Simulation summary

Zr6Co4AgAu (I4/mmm), +1% uniaxial strain along [001], other dimensions held by r2SCAN -> average nearest-neighbor distance ⟨d$_{NN}$⟩ 2.761 Å, shortest Zr–neighbor distance in the first coordination shell 2.692 Å, maximum first-shell bond length around zirconium 3.170 Å
VCu2Ge (I4/mmm), +2% uniaxial strain along [110], other dimensions held by r2SCAN -> average nearest-neighbor distance ⟨d$_{NN}$⟩ 2.535 Å, shortest Ge–neighbor distance in the first coordination shell 2.535 Å, maximum first-shell bond length around germanium 2.707 Å
cubic MnCo$_2$Pb (No. 225), uniaxial ε_[001] = +1.5%, ε$_⊥$ = 0 by PBEsol -> average nearest-neighbor distance ⟨d$_{NN}$⟩ 2.612 Å, shortest Co–neighbor distance in the first coordination shell 2.612 Å, maximum first-shell bond length around cobalt 2.612 Å
Sb7AlN4P4 (P3m1), on the lattice of In7AlN4P4 by r2SCAN -> average nearest-neighbor distance ⟨d$_{NN}$⟩ 2.311 Å, average distance from the Sb site to the atoms in its nearest-neighbour shell 2.338 Å
rhombohedral Zn$_3$Al$_2$S$_5$Se (No. 146), under biaxial strain of +3% in the (0001) plane, other dimensions fixed by HSE06 -> average nearest-neighbor distance ⟨d$_{NN}$⟩ 2.319 Å, shortest Se–neighbor distance in the first coordination shell 2.409 Å, maximum first-shell bond length around selenium 2.409 Å
wurtzite gallium(III) arsenide (No. 186), under biaxial strain of +3% in the (11-20) plane, other dimensions fixed by HSE06 -> average nearest-neighbor distance ⟨d$_{NN}$⟩ 2.491 Å, shortest Ga–neighbor distance in the first coordination shell 2.491 Å, maximum first-shell bond length around gallium 2.533 Å
rhombohedral La$_2$Te$_2$S (No. 166), under biaxial strain of +3% in the (0001) plane, other dimensions fixed by HSE06+D3 -> average nearest-neighbor distance ⟨d$_{NN}$⟩ 3.114 Å, shortest La–neighbor distance in the first coordination shell 3.100 Å, maximum first-shell bond length around lanthanum 3.167 Å
orthorhombic Ti$_4$N$_3$O (No. 65), in the Ti$_4$C$_3$O lattice by r2SCAN -> average nearest-neighbor distance ⟨d$_{NN}$⟩ 2.106 Å, mean bond length between the N site and its 6 nearest neighbours 2.127 Å
tetragonal WPt$_4$Ag$_3$ (No. 139), in the WPt$_4$Cu$_3$ lattice by r2SCAN -> average nearest-neighbor distance ⟨d$_{NN}$⟩ 2.652 Å, mean bond length between the Ag site and its 12 nearest neighbours 2.720 Å
hexagonal Hf$_2$N$_2$Se (No. 194), under biaxial strain of +1.6% in the (0001) plane, other dimensions fixed by r2SCAN -> average nearest-neighbor distance ⟨d$_{NN}$⟩ 2.296 Å, shortest Hf–neighbor distance in the first coordination shell 2.141 Å, maximum first-shell bond length around hafnium 2.155 Å
tetragonal Hf$_3$ZrO$_8$ (No. 115), in the Hf$_3$TiO$_8$ lattice by r2SCAN -> average nearest-neighbor distance ⟨d$_{NN}$⟩ 2.047 Å, mean bond length between the Zr site and its 4 nearest neighbours 2.057 Å
tetragonal CaTiO3 (I4/mcm), +0.75% shear strain between [100] and [001] by HSE06 -> average nearest-neighbor distance ⟨d$_{NN}$⟩ 2.039 Å, shortest Ca–neighbor distance in the first coordination shell 2.435 Å, maximum first-shell bond length around calcium 2.693 Å
tetragonal Ni$_5$CuP (No. 123), in the Pt$_5$CuP lattice by r2SCAN -> average nearest-neighbor distance ⟨d$_{NN}$⟩ 2.483 Å, average distance from the Ni site to the atoms in its nearest-neighbour shell 2.638 Å
W2AlC (P63/mmc), +3.38% shear strain between [11-20] and [0001] by r2SCAN -> average nearest-neighbor distance ⟨d$_{NN}$⟩ 2.266 Å, shortest Al–neighbor distance in the first coordination shell 2.725 Å, maximum first-shell bond length around aluminum 2.983 Å
orthorhombic nickel monophosphide (No. 62), in the RuP lattice by r2SCAN -> average nearest-neighbor distance ⟨d$_{NN}$⟩ 2.362 Å, mean bond length between the Ni site and its 6 nearest neighbours 2.386 Å
Ag2PbTe3 (Cmc21), on the lattice of Ag2GeTe3 by PBEsol -> average nearest-neighbor distance ⟨d$_{NN}$⟩ 2.728 Å, mean bond length between the Pb site and its 4 nearest neighbours 3.043 Å
orthorhombic Ru$_2$CoNiSi$_4$ (No. 65), under biaxial strain of +1.5% in the (010) plane, other dimensions fixed by r2SCAN -> average nearest-neighbor distance ⟨d$_{NN}$⟩ 2.478 Å, shortest Ni–neighbor distance in the first coordination shell 2.489 Å, maximum first-shell bond length around nickel 2.496 Å
tetragonal Sc$_2$Ni$_4$AlSi$_3$ (No. 115), [110], [001] shear strain component = +3.38% by r2SCAN -> average nearest-neighbor distance ⟨d$_{NN}$⟩ 2.368 Å, shortest Si–neighbor distance in the first coordination shell 2.200 Å, maximum first-shell bond length around silicon 2.340 Å
4H-elemental silver, [1-100], [11-20] shear strain component = +1.5% by r2SCAN -> average nearest-neighbor distance ⟨d$_{NN}$⟩ 2.872 Å, shortest Ag–neighbor distance in the first coordination shell 2.872 Å, maximum first-shell bond length around silver 2.920 Å
AgZnNbO4 (I-4), on the lattice of AgZnVO4 by HSE06 -> average nearest-neighbor distance ⟨d$_{NN}$⟩ 1.918 Å, mean bond length between the Nb site and its 4 nearest neighbours 1.835 Å
Fe$_2$AlB$_2$ MAB phase, uniaxial ε_[100] = +3.6%, ε$_⊥$ = 0 by r2SCAN -> average nearest-neighbor distance ⟨d$_{NN}$⟩ 2.018 Å, shortest B–neighbor distance in the first coordination shell 1.772 Å, maximum first-shell bond length around boron 1.772 Å
hexagonal Bi$_2$Ge$_3$O$_9$ (No. 176), under biaxial strain of -3.6% in the (11-20) plane, other dimensions fixed by r²SCAN+D3(BJ) -> average nearest-neighbor distance ⟨d$_{NN}$⟩ 1.785 Å, shortest O–neighbor distance in the first coordination shell 1.716 Å, maximum first-shell bond length around oxygen 1.790 Å
tetragonal VMn$_2$Ge (No. 123), in the VMn$_2$Si lattice by PBEsol -> average nearest-neighbor distance ⟨d$_{NN}$⟩ 2.428 Å, mean bond length between the Ge site and its 8 nearest neighbours 2.428 Å
orthorhombic Ni$_3$GeSi$_2$ (No. 25), [001], [100] shear strain component = +6.75% by r2SCAN -> average nearest-neighbor distance ⟨d$_{NN}$⟩ 2.324 Å, shortest Ni–neighbor distance in the first coordination shell 2.287 Å, maximum first-shell bond length around nickel 2.792 Å
orthorhombic Ba$_2$AlP$_2$ (No. 36), in the Ba$_2$InP$_2$ lattice by r2SCAN -> average nearest-neighbor distance ⟨d$_{NN}$⟩ 2.748 Å, mean bond length between the Al site and its 3 nearest neighbours 2.425 Å
monoclinic Ti$_2$ZrMoS$_8$ (No. 10), uniaxial ε_[100] = -2.25%, ε$_⊥$ = 0 by rVV10 -> average nearest-neighbor distance ⟨d$_{NN}$⟩ 2.456 Å, shortest S–neighbor distance in the first coordination shell 2.435 Å, maximum first-shell bond length around sulfur 2.538 Å
orthorhombic gallia (No. 63), in the Al$_2$O$_3$ lattice by r2SCAN -> average nearest-neighbor distance ⟨d$_{NN}$⟩ 1.904 Å, mean bond length between the Ga site and its 6 nearest neighbours 1.949 Å
scandium(III) chloride, two-dimensional (2D) nanosheet by r2SCAN -> average nearest-neighbor distance ⟨d$_{NN}$⟩ 2.497 Å, thickness d from the bottommost to the topmost atom 2.840 Å, lattice parameter a 6.413 Å, mean bond length between the Sc site and its 6 nearest neighbours 2.497 Å
In2Ga3As2Bi3 (Imm2), +1.5% biaxial strain in the (001) plane, other dimensions held by r2SCAN -> average nearest-neighbor distance ⟨d$_{NN}$⟩ 2.695 Å, shortest In–neighbor distance in the first coordination shell 2.696 Å, maximum first-shell bond length around indium 2.898 Å
rhombohedral ScCoF$_6$ (No. 148), in the TlCoF$_6$ lattice by r2SCAN -> average nearest-neighbor distance ⟨d$_{NN}$⟩ 1.928 Å, mean bond length between the Sc site and its 6 nearest neighbours 2.033 Å
orthorhombic Sr$_2$HfZrF$_{12}$ (No. 21), in the Ba$_2$HfZrF$_{12}$ lattice by HSE06 -> average nearest-neighbor distance ⟨d$_{NN}$⟩ 2.153 Å, mean bond length between the Sr site and its 10 nearest neighbours 2.758 Å
tetragonal Cr$_2$MoZn$_{12}$ (No. 87), in the Cr$_2$MoAu$_{12}$ lattice by PBEsol -> average nearest-neighbor distance ⟨d$_{NN}$⟩ 2.696 Å, mean bond length between the Zn site and its 12 nearest neighbours 2.879 Å